Simulation summary

r2SCAN gives CoPtNi (P3m1) (remark: doubtful: it includes the strain energy of another functional's geometry) a formation energy of 0.0 eV atom⁻¹.
RPBE predicts that TaAlBa2O6 (Fm-3m, No. 225) has a vt (polycrystal) of 3.424 km s⁻¹ and an elastic Debye temperature θD of 477.2 K.
PBEsol gives NiCo3Si4 (R3, No. 146) ((11-20) in-plane biaxial strain of +1%) a V/N of 11 Å^3/atom.
PBEsol gives AlGa7P3As5 (Pm, No. 6) a formation energy of -0.4 eV atom⁻¹.
r2SCAN predicts that antiperovskite InY3C ((110) in-plane biaxial strain of +1.2%) has an energy relative to the unstrained structure of 4.025 meV atom⁻¹ and a mean in-plane normal stress in the tension-positive convention of 2.281 GPa.
PBE predicts that a freestanding sheet of GaIn3Te4 has a mean nearest-neighbour (NN) spacing of 2.767 angstrom, a thickness d from the bottommost to the topmost atom of 5.577 angstrom, a lattice constant a of 4.315 angstrom, a unit cell dimension b of 7.487 angstrom and a mean bond length between the Te site and its 3 nearest neighbours of 2.842 angstrom.
PBE predicts that 10H-ZnS (P63mc) (+4.5% uniaxial strain along [0001]) has an average Poisson strain of -0.926 %.
PBEsol gives InGaCuO4 (R3m) (+2% uniaxial strain along [0001]) a lattice constant a of 3.356 angstrom, a unit-cell edge length c of 25.05 angstrom, a calculated density of 6.365 g/cm3, a mean nearest-neighbour (NN) spacing of 1.983 angstrom, a minimum first-shell coordination distance d_min of In of 2.177 angstrom and a longest center-to-vertex distance in the In coordination polyhedron of 2.240 angstrom.
PBEsol gives HfTa3C4 (C2/m) (-1% biaxial strain in the (100) plane) a V/N of 11 Å^3/atom.
PBE+D4 predicts that Al3B5As8 (P3m1) has an electronic density of states near the Fermi level (within about 0.4 eV) of 0.308 states/eV per atom.
PBEsol gives Sn2Ag3Ni3 (Amm2, No. 38) (biaxially strained by -3% in the (001) plane, cell otherwise fixed) an electronic density of states near the Fermi level (within about 0.2 eV) of 0.534 states/eV per atom, an energy relative to the unstrained structure of 28.84 meV atom⁻¹ and a mean in-plane normal stress in the tension-positive convention of -10.88 GPa.
PBEsol predicts that Al3NPAs (P3m1, No. 156) has a calculated density of 3.165 g/cm3, a mean nearest-neighbour (NN) spacing of 2.149 angstrom, a lattice constant a of 3.654 angstrom, a unit-cell edge length c of 9.114 angstrom and a d_avg (Al site to first-shell neighbours) of 2.227 angstrom.
SevenNet-l3i5+D3(BJ) (machine-learned potential) predicts that AgLaOTe (P3m1, No. 156) has a bulk modulus of 60 GPa.
WC gives pyrite-type ZnSe2 (Pa-3) a V/N of 21 Å^3/atom.
r2SCAN gives Li5NCl2 (R-3m, No. 166) (under uniaxial strain of -0.75% in the [1-100] direction) a static relative permittivity of 10.
PBEsol predicts that InSc3Y4N8 (P2/m, No. 10) (under uniaxial strain of -1% in the [001] direction) has a V/N of 13 Å^3/atom.